DFT results

| Compound | Symmetry | Case | Method | Remark | Result |
|---|---|---|---|---|---|
| NbSeTe | - | ultrathin sheet | DFT (LDA) | doubtful | work function 5.6 eV |
| CdMgSSe | Cm | - | HSE06@PBE | - | calculated smallest direct gap 2.528 eV |